Calculated properties

| Formula | System | Theory | Remark | Result |
|---|---|---|---|---|
| elementary step CH3CH2OH* → CH3CH2O* + H* on PF3-covered Rh(111) with 3.0 preadsorbed PF3 per nm² | 1.01 nm² cell | optB88-vdW//rev-vdW-DF2 | the same calculation in rev-vdW-DF2 missed its lab check on clean surfaces' barriers; any barrier to entering the layer is left out | energy of the transition state relative to the gas-phase reactant -0.09 eV |
| isolated W adatom at the B-type step (triangular microfacet) on Cu(111) | - | transition-state theory on PBEsol with r²SCAN+rVV10's prefactor | the same calculation in r2SCAN+rVV10 missed its lab check on barriers; the adatom is metastable, as it's lower once it enters or rearranges the surface; functionals disagree on its spin; only a scale, as the barrier is under 3 kT | rate per path of hopping on the terrace (25 °C) 1e+11 s⁻¹; rate per path of hopping on the terrace (100 °C) 1.6e+11 s⁻¹; rate per path of hopping on the terrace (250 °C) 2.7e+11 s⁻¹; rate per path of hopping on the terrace (400 °C) 3.6e+11 s⁻¹ |
| CdTe | Sb_Cd defect | r²SCAN+rVV10 | - | unpaired electrons (charge +2) 1; unpaired electrons (charge +1) 0.0; unpaired electrons (charge 0) 1; local moment on the Sb atom (charge +2, in its PAW sphere) 0.06 μB |
| W(110), with half a layer of O in threefold hollows (2×1) | surface O atom (bonded to 3 W, and to Mo of the adsorbate; 0.1 Å above the adsorbate-free surface's top heavy atom) beside reacted Mo(CO)6 (split into C5MoO5 (on O) and CO (on W)), coverage 0.88 per nm² | RPBE ΔSCF on r²SCAN+rVV10 geometries | its lab check passed, but had no case like this; other products may be lower | core-level O 1s binding energy (from the Fermi level, calibrated to one measured line) 531.09 eV |